compound  symmetry  case  theory  remark  result
Al3B2P3As2  No. 160  neutral As antisite on the Al site (next to 3 As and 1 P), 70-atom host supercell, chemical potentials taken from the elemental phases  DFT-HSE06  doubtful: it includes the strain energy of another functional's geometry  defect formation energy 2.43 eV
LaYGa2  No. 123  (110) slab, 5.1 Å thick film  PET-OMat-S (machine-learned potential)  -  surface formation energy 0.85 J m-2
Ba2Pb2TaNb3O12  I4mm  -  BEEF-vdW  doubtful: it includes the strain energy of another functional's geometry  energy of mixing ΔE_mix (reference states: BaPbTa2O6 and BaPbNb2O6, both in space group P4/mmm) -5.763 meV/atom
Pd2Bi  No. 36  (110) slab, 10.1 Å thick film  DFT-r2SCAN  -  surface formation energy 0.57 J m-2
Zr2TiGeO8  No. 65  (010) slab, 10.0 Å thick film  DFT-r2SCAN  -  surface formation energy 1.12 J m-2
In3P2As  No. 9  (010) slab, 18.9 Å thick film  DFT-HSE06  -  electron affinity 4.02 eV
Cu2HfAs2  P-3m1  neutral He interstitial, 30-atom cell, from the pure elements  PET-OMAD-S (machine-learned potential)  -  defect formation energy 1.11 eV
cubic Laves phase TiCo2  -  Co-site Be, 1 of 16 replaced  DFT-PBEsol  -  substitutional energy -0.29 eV
La2Pt4ZnGa3  No. 115  neutral La antisite on the Ga site (5-fold site), simulation box of 30 atoms  DFT-r2SCAN  -  N(E) within ~0.4 eV of EF 0.592 states/eV per atom
TiPt4S3Se7  P3m1  -  HSEsol  -  N(E) within ~0.4 eV of EF 0.115 states/eV per atom
RaI4  No. 2  (100) slab, 17.4 Å thick film  DFT-r2SCAN  doubtful: it includes the strain energy of another functional's geometry  surface formation energy 0.14 J m-2
ordered MgPbSe1.5Te0.5  No. 1  -  DFT-r2SCAN  -  unit cell dimension a 4.169 Å; b-axis lattice constant 7.242 Å; unit-cell parameter c 7.589 Å
VNiPd6  P4/mmm  -  DFT-PBEsol  -  unit cell dimension a 5.392 Å; unit-cell parameter c 3.793 Å; crystallographic density Dx 11.26 g/cm³; average nearest-neighbor distance 2.681 Å; average nearest-neighbor distance around Ni (CN = 12) 2.699 Å
Sr3Zn3Si2Ge  R32  -  DFT-r2SCAN  -  isotropic aggregate VS 2.980 km s⁻¹; Debye temperature from elastic constants 338.8 K
CuP4  P21/c  (010) surface, 7.3 Å film  WC  -  work function φ 5.00 eV
Zr2PdAl2  No. 127  (100) slab, 9.7 Å thick film  DFT-r2SCAN  -  work function φ 3.46 eV